Computed values

alpha-quartz SiO2, hafnium–copper defect pair (Hf_{Si}–Cu_{i}), charge state +2, total spin 1/2, approximate point group C1 by r2SCAN on HSE06 geometries → sum of Cu atomic spin populations 0.69 electrons, sum of Hf atomic spin populations 0.00 electrons, sum of O atomic spin populations 0.31 electrons, sum of Si atomic spin populations 0.00 electrons
(10-10) face of beta-Si3N4 carrying 4.5 NH2 sites and 4.5 NH sites per nm², band of the N-H stretch of hydrogen-bonded NH bonded to Hf and Si (one mode per cell) at the reacting site after the step N-H* + HfCl4 → N-HfCl3* + HCl, 1.3 nm² per periodic cell by rev-vdW-DF2 (remark: the product may have lower forms) → mean internuclear distance r of the bonds taking part in the stretch 1.031 angstrom
free-standing HfO2(111) (cubic P-43m parent phase, thickness of 5 cation layers), after adsorption of 4 H2O per 44 Å² on each of the two surfaces by r2SCAN on r2SCAN+rVV10 geometries (remark: not checked against measurements; the film left that phase as it relaxed, and what it became depends on the search) → slab energy in excess of the bulk crystal and free H2O at 0 K, divided by the total area of both surfaces -0.558 J m-2, relative energy ΔE taking the bulk m-phase (P21/c) and isolated H2O at 0 K as zero 21.6 meV per cation
the aqueous cleavage of the Si-N bond of Si(NH2)F2-NHSiH3 (a cluster model of silicon nitride) by two HF, 3 further explicit waters, etchant at 1 mol/L, its parts already together, associative path by ωB97M-V/SMD//B3LYP-D4 (remark: this method missed its lab check; no saddle was found, so a constrained structure stands in for it) → ΔE_elec of TS4 (Si–N cleavage) vs. separated reactants -138.5 kJ/mol